First-principles data

Q: What does PBE give for Mn2Ru3Si3 (Pbam)?
A: The volume is 12.8 Å³/atom.

Task: estimate the SevenNet-l3i5 (machine-learned potential) result for tetragonal AgNb₄ (No. 139) (remark: doubtful: it relaxed to a cell whose proportions differ from the given one's by over 8%).
Answer: volume 18.5 Å³/atom

Q: What does GW (G0W0 from PBE) give for trigonal MoSeTe (No. 164) (+2% biaxial strain parallel to (0001)) (remark: doubtful)?
A: The computed smallest direct gap is 1.422 eV.

Task: estimate the PBE result for a free-standing 2D crystal of BiSBr (-0.75% in-plane biaxial strain) (remark: doubtful: the k-points may have missed a band edge, or a crossing of bands).
Answer: ionization energy 6.66 eV

Task: estimate the GW (G0W0 from PBE) result for rhombohedral MoSTe (No. 160).
Answer: computed smallest direct gap 1.855 eV

Q: What does r2SCAN+rVV10 give for cubic LaOF (No. 216)?
A: The shear modulus (Hill average) is 54.84 GPa, the Young's modulus (Hill average) is 144.6 GPa, the energy relative to the R-3m structure is 45.46 meV/atom, the Poisson's ratio (Hill average) is 0.318 and the longitudinal speed of sound in a polycrystal is 5.774 km/s.

Task: estimate the MACE-MPA-0+D3(BJ) (machine-learned potential) result for cubic Sn₂LaLiO₆ (No. 225).
Answer: longitudinal speed of sound in a polycrystal 6.733 km/s, transverse speed of sound in a polycrystal 3.742 km/s and elastic Debye temperature 525.9 K

Q: What does PET-OMat-S (machine-learned potential) give for hexagonal VSiC₂ (No. 186)?
A: The elastic constant C44 is 50.63 GPa.